{"compound": "LaIrAs", "space_group": "I41md", "system": "geometry optimized at the r²SCAN level", "method": "r2SCAN + Boltzmann transport with a constant mean free path", "remark": "this method missed its lab check", "295 K Hall concentration (unsigned, from the mean Hall coefficient) [×10²² cm⁻³]": 2.41, "Hall mobility at 295 K divided by the mean free path in nm [cm2/V·s]": 1.19}
{"compound": "Pd3Bi2S2", "space_group": "I213", "system": "r2SCAN structure", "method": "LAK + Boltzmann transport with a constant mean free path", "remark": "the same calculation in r2SCAN missed its lab check", "295 K Hall concentration (unsigned, from the mean Hall coefficient) [×10²² cm⁻³]": 1.37, "Hall mobility at 295 K divided by the mean free path in nm [cm2/V·s]": 1.55}
{"compound": "D024 ZrPd3", "system": "geometry optimized at the r²SCAN level", "method": "HSE06 + Boltzmann transport with a constant mean free path", "remark": "the same calculation in r2SCAN missed its lab check", "295 K Hall concentration (unsigned, from the mean Hall coefficient) [×10²² cm⁻³]": 1.33, "Hall mobility at 295 K divided by the mean free path in nm [cm2/V·s]": 1.40}
{"compound": "LaNiIn4", "space_group": "Cmcm", "system": "r2SCAN structure, axes a < c < b", "method": "r2SCAN + Boltzmann transport with a constant mean free path", "remark": "this method missed its lab check", "295 K Hall concentration (unsigned, from the mean Hall coefficient) [×10²² cm⁻³]": 2.70, "Hall mobility at 295 K divided by the mean free path in nm [cm2/V·s]": 1.18}
{"compound": "YNiAl", "space_group": "P-62m", "system": "geometry optimized at the r²SCAN level", "method": "HSE06 + Boltzmann transport with a constant mean free path", "remark": "the same calculation in r2SCAN missed its lab check; so anisotropic that a polycrystal's value can lie far from the mean", "295 K Hall concentration (unsigned, from the mean Hall coefficient) [×10²² cm⁻³]": 7.88, "Hall mobility at 295 K divided by the mean free path in nm [cm2/V·s]": 0.647}
{"compound": "TaRuTe4", "space_group": "Pmn21", "system": "r2SCAN-optimized geometry with lattice parameters a < b < c", "method": "r2SCAN + Boltzmann transport with a constant mean free path", "remark": "this method missed its lab check; without dispersion, so weakly bound layers or chains may lie too far apart; so anisotropic that a polycrystal's value can lie far from the mean", "295 K Hall concentration (unsigned, from the mean Hall coefficient) [×10²² cm⁻³]": 0.342, "Hall mobility at 295 K divided by the mean free path in nm [cm2/V·s]": 3.66}
{"compound": "Lu2Pd2Pb", "space_group": "P4/mbm", "system": "geometry optimized at the r²SCAN level", "method": "r2SCAN + SOC + Boltzmann transport with a constant mean free path", "remark": "the same calculation in r2SCAN missed its lab check", "295 K Hall concentration (unsigned, from the mean Hall coefficient) [×10²² cm⁻³]": 5.14, "Hall mobility at 295 K divided by the mean free path in nm [cm2/V·s]": 0.768}
{"compound": "LaPt2B2C", "space_group": "I4/mmm", "system": "geometry optimized at the r²SCAN level", "method": "r2SCAN + SOC + Boltzmann transport with a constant mean free path", "remark": "the same calculation in r2SCAN missed its lab check", "295 K Hall concentration (unsigned, from the mean Hall coefficient) [×10²² cm⁻³]": 6.22, "Hall mobility at 295 K divided by the mean free path in nm [cm2/V·s]": 0.672}
{"compound": "Zr3Al3C5", "space_group": "P63/mmc", "system": "geometry optimized at the r²SCAN level", "method": "r2SCAN + Boltzmann transport with a constant mean free path", "remark": "this method missed its lab check; so anisotropic that a polycrystal's value can lie far from the mean; numerically unsure, as it hardly conducts in one direction", "295 K Hall concentration (unsigned, from the mean Hall coefficient) [×10²² cm⁻³]": 1.19}
{"compound": "HfSn", "space_group": "P213", "system": "geometry optimized at the r²SCAN level", "method": "r2SCAN + SOC + Boltzmann transport with a constant mean free path", "remark": "the same calculation in r2SCAN missed its lab check; the lattice has imaginary phonons at 295 K in one or more functionals", "295 K Hall concentration (unsigned, from the mean Hall coefficient) [×10²² cm⁻³]": 3.31, "Hall mobility at 295 K divided by the mean free path in nm [cm2/V·s]": 1.15}
{"compound": "Zr5Sn4", "space_group": "P63/mcm", "system": "geometry optimized at the r²SCAN level", "method": "PBEsol + Boltzmann transport with a constant mean free path", "remark": "the same calculation in r2SCAN missed its lab check; so anisotropic that a polycrystal's value can lie far from the mean", "295 K Hall concentration (unsigned, from the mean Hall coefficient) [×10²² cm⁻³]": 1.71, "Hall mobility at 295 K divided by the mean free path in nm [cm2/V·s]": 1.53}
{"compound": "MgAg2Zn", "space_group": "Fm-3m", "system": "r2SCAN structure", "method": "r2SCAN + SOC + Boltzmann transport with a constant mean free path", "remark": "the same calculation in r2SCAN missed its lab check", "295 K Hall concentration (unsigned, from the mean Hall coefficient) [×10²² cm⁻³]": 11.5, "Hall mobility at 295 K divided by the mean free path in nm [cm2/V·s]": 0.615}
{"compound": "YPtAs", "space_group": "P63/mmc", "system": "geometry optimized at the r²SCAN level", "method": "PBEsol + Boltzmann transport with a constant mean free path", "remark": "the same calculation in r2SCAN missed its lab check; so anisotropic that a polycrystal's value can lie far from the mean", "295 K Hall concentration (unsigned, from the mean Hall coefficient) [×10²² cm⁻³]": 1.95, "Hall mobility at 295 K divided by the mean free path in nm [cm2/V·s]": 1.09}
{"compound": "YPt2Si", "space_group": "Pnma", "system": "r2SCAN-relaxed structure, c < b < a", "method": "PBEsol + Boltzmann transport with a constant mean free path", "remark": "the same calculation in r2SCAN missed its lab check", "295 K Hall concentration (unsigned, from the mean Hall coefficient) [×10²² cm⁻³]": 1.25, "Hall mobility at 295 K divided by the mean free path in nm [cm2/V·s]": 2.09}
{"compound": "Li7Ge2", "space_group": "Cmmm", "system": "r2SCAN-optimized geometry with lattice parameters c < a < b", "method": "r2SCAN + Boltzmann transport with a constant mean free path", "remark": "this method missed its lab check; so anisotropic that a polycrystal's value can lie far from the mean", "295 K Hall concentration (unsigned, from the mean Hall coefficient) [×10²² cm⁻³]": 2.23, "Hall mobility at 295 K divided by the mean free path in nm [cm2/V·s]": 0.567}
{"compound": "PtBi2", "space_group": "P31m", "system": "r2SCAN structure", "method": "LAK + Boltzmann transport with a constant mean free path", "remark": "the same calculation in r2SCAN missed its lab check; without dispersion, so weakly bound layers or chains may lie too far apart", "295 K Hall concentration (unsigned, from the mean Hall coefficient) [×10²² cm⁻³]": 0.850, "Hall mobility at 295 K divided by the mean free path in nm [cm2/V·s]": 2.54}
{"compound": "KNb4O6", "space_group": "P4/mmm", "system": "geometry optimized at the r²SCAN level", "method": "HSE06 + Boltzmann transport with a constant mean free path", "remark": "the same calculation in r2SCAN missed its lab check", "295 K Hall concentration (unsigned, from the mean Hall coefficient) [×10²² cm⁻³]": 2.37, "Hall mobility at 295 K divided by the mean free path in nm [cm2/V·s]": 1.14}
{"compound": "La3Sn7", "space_group": "Cmmm", "system": "crystal structure from r2SCAN, cell edges a, c, b in order of increasing length", "method": "r2SCAN + SOC + Boltzmann transport with a constant mean free path", "remark": "the same calculation in r2SCAN missed its lab check", "295 K Hall concentration (unsigned, from the mean Hall coefficient) [×10²² cm⁻³]": 2.41, "Hall mobility at 295 K divided by the mean free path in nm [cm2/V·s]": 0.962}
{"compound": "Y3Ag3Ga8", "space_group": "Immm", "system": "r2SCAN-optimized geometry with lattice parameters a < b < c", "method": "r2SCAN + Boltzmann transport with a constant mean free path", "remark": "this method missed its lab check", "295 K Hall concentration (unsigned, from the mean Hall coefficient) [×10²² cm⁻³]": 0.475, "Hall mobility at 295 K divided by the mean free path in nm [cm2/V·s]": 3.96}
{"compound": "YAlGe", "space_group": "Cmcm", "system": "crystal structure from r2SCAN, cell edges a, c, b in order of increasing length", "method": "HSE06 + Boltzmann transport with a constant mean free path", "remark": "the same calculation in r2SCAN missed its lab check; so anisotropic that a polycrystal's value can lie far from the mean", "295 K Hall concentration (unsigned, from the mean Hall coefficient) [×10²² cm⁻³]": 1.53, "Hall mobility at 295 K divided by the mean free path in nm [cm2/V·s]": 1.95}
{"compound": "IrIn2", "space_group": "Fddd", "system": "r2SCAN structure, axes a < b < c", "method": "r2SCAN + SOC + Boltzmann transport with a constant mean free path", "remark": "the same calculation in r2SCAN missed its lab check", "295 K Hall concentration (unsigned, from the mean Hall coefficient) [×10²² cm⁻³]": 5.96, "Hall mobility at 295 K divided by the mean free path in nm [cm2/V·s]": 0.663}
{"compound": "LaPdSn2", "space_group": "Cmcm", "system": "crystal structure from r2SCAN, cell edges a, c, b in order of increasing length", "method": "r2SCAN + SOC + Boltzmann transport with a constant mean free path", "remark": "the same calculation in r2SCAN missed its lab check; so anisotropic that a polycrystal's value can lie far from the mean", "295 K Hall concentration (unsigned, from the mean Hall coefficient) [×10²² cm⁻³]": 2.06, "Hall mobility at 295 K divided by the mean free path in nm [cm2/V·s]": 1.55}
{"compound": "o-ZrRuP", "system": "r2SCAN-relaxed structure, b < a < c", "method": "r2SCAN + SOC + Boltzmann transport with a constant mean free path", "remark": "the same calculation in r2SCAN missed its lab check", "295 K Hall concentration (unsigned, from the mean Hall coefficient) [×10²² cm⁻³]": 25.1, "Hall mobility at 295 K divided by the mean free path in nm [cm2/V·s]": 0.141}
{"compound": "Lu2CoGa8", "space_group": "P4/mmm", "system": "r2SCAN structure", "method": "LAK + Boltzmann transport with a constant mean free path", "remark": "the same calculation in r2SCAN missed its lab check; so anisotropic that a polycrystal's value can lie far from the mean", "295 K Hall concentration (unsigned, from the mean Hall coefficient) [×10²² cm⁻³]": 2.40, "Hall mobility at 295 K divided by the mean free path in nm [cm2/V·s]": 1.77}